Calculated properties

SevenNet-0 (machine-learned potential) gives ZrHfSr2O6 (Pm, monoclinic) a bulk elastic modulus of 38 GPa.
GGA-PBEsol gives rocksalt AgBr (Fm-3m, cubic) a bulk elastic modulus of 52 GPa. Measurements on it find a bulk modulus of 40.5 GPa (rock salt, single crystal, 300 K, adiabatic, from single-crystal elastic constants, ultrasonic pulse).
GGA-PBEsol predicts that Ga3AlBi3N (Pmm2) has a bulk elastic modulus of 50 GPa.
PET-OMat-S (machine-learned potential) predicts that Pt2NbGe3 (Pm, monoclinic) has a bulk elastic modulus of 112 GPa.
r²SCAN gives InZr4Sc (Cmmm, orthorhombic) a bulk elastic modulus of 82 GPa.
GGA-PBEsol gives ZnAg2I4 (I-4, tetragonal) a bulk elastic modulus of 18 GPa.
r²SCAN predicts that Ir3W (Pm-3m, cubic) has a bulk elastic modulus of 377 GPa.
PET-MAD-S 1.6 (machine-learned potential) predicts that AlCuMo6 (Pm-3, cubic) has a bulk elastic modulus of 195 GPa.
GGA-PBEsol predicts that NbZr3Ta8 (C2/m, monoclinic) has a bulk elastic modulus of 159 GPa.
MACE-MPA-0 (machine-learned potential) predicts that InAlCr8 (P-1, triclinic) (remark: not the ground state) has a bulk elastic modulus of 160 GPa.
GGA-PBEsol gives Al2BP2As (I-4m2, tetragonal) a bulk elastic modulus of 97 GPa.
GGA-PBEsol predicts that CdLiRbO2 (P3m1, trigonal) has a bulk elastic modulus of 62 GPa.
r²SCAN predicts that Ga4Pb3CdO10 (P1, triclinic) has a bulk elastic modulus of 45 GPa.
GGA-PBEsol gives Mo2AuC (R3m) a bulk elastic modulus of 232 GPa.
PET-OMat-S (machine-learned potential) predicts that Zn3CdO4 (R-3m, rhombohedral) has a bulk elastic modulus of 151 GPa.
r²SCAN predicts that AlAsO4 (I-4, tetragonal) has a bulk elastic modulus of 22 GPa. Measurements on AlAsO4 (trigonal, P3121) find a bulk modulus of 36 GPa.
GGA-PBEsol gives AlGaZnSO3 (P1, triclinic) a bulk elastic modulus of 88 GPa.
PET-MAD-S 1.6 (machine-learned potential) predicts that Cd6Te5Se (P31m, trigonal) has a bulk elastic modulus of 39 GPa.
PET-MAD-S 1.6 (machine-learned potential) gives AlInAsBi (Pmm2, orthorhombic) a bulk elastic modulus of 50 GPa.
GGA-PBEsol gives SnCuLa (F-43m, cubic) a bulk elastic modulus of 74 GPa.
DFT-LDA predicts that BiSrBaF (P4/nmm, tetragonal) has a bulk elastic modulus of 33 GPa.
PET-OMAD-S (machine-learned potential) predicts that Zn8Se5Te3 (P3m1, trigonal) has a bulk elastic modulus of 56 GPa.
PET-MAD-S 1.6 (machine-learned potential) predicts that ZnLaSi (Pmmm, orthorhombic) has a bulk elastic modulus of 64 GPa.
GGA-PBEsol gives ZnLiCsO2 (P3m1, trigonal) a bulk elastic modulus of 71 GPa.
GGA-PBEsol predicts that Ni2Ta (P6/mmm, hexagonal) has a bulk elastic modulus of 231 GPa.
PET-MAD-S 1.6 (machine-learned potential) predicts that Ga3Rh2Y (P6/mmm, hexagonal) has a bulk elastic modulus of 124 GPa.
SevenNet-0+D3(BJ) (machine-learned potential) gives Li2H4O2BrI (Pmm2, orthorhombic) a bulk elastic modulus of 26 GPa.
DFT-LDA predicts that Zn3Hf (Pm-3m, cubic) has a bulk elastic modulus of 127 GPa.
DFT-LDA predicts that AlIn3As3Sb (Pm, monoclinic) has a bulk elastic modulus of 58 GPa.
GGA-PBEsol gives Li4W5Ta (Cmmm, orthorhombic) a bulk elastic modulus of 74 GPa.
PET-OMAD-S (machine-learned potential) predicts that SrCdSn2O6 (R3) has a bulk elastic modulus of 123 GPa.
MACE-MPA-0 (machine-learned potential) predicts that CsRb2Na3P2 (R-3m) has a bulk elastic modulus of 11 GPa.